First-principles data

crystal  symmetry  theory  result
NbPd2Pt  P4/mmm  DFT-HSE06  stiffness matrix element C13 179.4 GPa; stiffness matrix element C33 297.9 GPa; stiffness matrix element C44 67.86 GPa; VRH Poisson's ratio 0.356; longitudinal acoustic velocity (polycrystalline average) 4.927 km s⁻¹; isotropic aggregate VS 2.329 km s⁻¹
LuGaB2O6  R-3  DFT-PBEsol  stiffness matrix element C13 112.7 GPa; stiffness matrix element C33 214.4 GPa; stiffness matrix element C44 76.98 GPa; VRH Poisson's ratio 0.299; longitudinal acoustic velocity (polycrystalline average) 6.857 km s⁻¹; isotropic aggregate VS 3.673 km s⁻¹
BaCuAl2  R-3m  DFT-PBEsol  stiffness matrix element C13 19.07 GPa; stiffness matrix element C33 79.54 GPa; stiffness matrix element C44 20.55 GPa; isotropically averaged Drude plasma energy 4.659 eV; direction-averaged resistivity scaling figure of merit (ρ0λ) 12.99 10⁻¹⁶ Ω m²; ρ0λ within the basal plane 11.17 10⁻¹⁶ Ω m²
HfPdGa2  P4/mmm  DFT-HSE06  stiffness matrix element C13 97.69 GPa; stiffness matrix element C33 194.7 GPa; stiffness matrix element C44 73.57 GPa; VRH Poisson's ratio 0.312; longitudinal acoustic velocity (polycrystalline average) 4.425 km s⁻¹; isotropic aggregate VS 2.311 km s⁻¹
LiCdP  P63mc  DFT-PBEsol  stiffness matrix element C13 29.47 GPa; stiffness matrix element C33 92.78 GPa; stiffness matrix element C44 27.33 GPa; VRH Poisson's ratio 0.272; longitudinal acoustic velocity (polycrystalline average) 4.660 km s⁻¹; isotropic aggregate VS 2.610 km s⁻¹
Cd2SnSiN4  I-4  DFT (LDA)  stiffness matrix element C13 137.6 GPa; stiffness matrix element C33 202.9 GPa; stiffness matrix element C44 103.4 GPa; VRH Poisson's ratio 0.308; longitudinal acoustic velocity (polycrystalline average) 6.220 km s⁻¹; isotropic aggregate VS 3.276 km s⁻¹
Ru2GaAl  P4/mmm  DFT-PBEsol  stiffness matrix element C13 170.1 GPa; stiffness matrix element C33 335.7 GPa; stiffness matrix element C44 134.2 GPa; VRH Poisson's ratio 0.288; longitudinal acoustic velocity (polycrystalline average) 6.325 km s⁻¹; isotropic aggregate VS 3.448 km s⁻¹
CsRbLiInH6  P3m1  DFT-PBEsol  stiffness matrix element C13 1.74 GPa; stiffness matrix element C33 63.88 GPa; stiffness matrix element C44 7.09 GPa; VRH Poisson's ratio 0.237; longitudinal acoustic velocity (polycrystalline average) 3.092 km s⁻¹; isotropic aggregate VS 1.815 km s⁻¹
MgYPdAg  F-43m  DFT-PBEsol  stiffness matrix element C13 72.40 GPa; stiffness matrix element C33 114.5 GPa; stiffness matrix element C44 20.55 GPa; ħω_p,ab 5.984 eV; Drude plasma frequency for light polarized along c 5.965 eV; ρ0λ within the basal plane 9.483 10⁻¹⁶ Ω m²
Y2RuMg  P4/mmm  DFT-PBEsol  stiffness matrix element C13 44.27 GPa; stiffness matrix element C33 52.79 GPa; stiffness matrix element C44 33.36 GPa; isotropically averaged Drude plasma energy 3.728 eV; ħω_p,ab 3.466 eV; Drude plasma frequency for light polarized along c 4.204 eV
GdTeSe2O  P4/nmm  DFT-r2SCAN  stiffness matrix element C13 23.18 GPa; stiffness matrix element C33 98.58 GPa; stiffness matrix element C44 19.01 GPa; largest local spin magnetic moment μ_spin 6.868 μB; VRH Poisson's ratio 0.299; longitudinal acoustic velocity (polycrystalline average) 4.014 km s⁻¹
LiBrF4  I-4  DFT-r2SCAN  stiffness matrix element C13 12.15 GPa; stiffness matrix element C33 12.47 GPa; stiffness matrix element C44 4.76 GPa; VRH Poisson's ratio 0.336; longitudinal acoustic velocity (polycrystalline average) 2.588 km s⁻¹; isotropic aggregate VS 1.287 km s⁻¹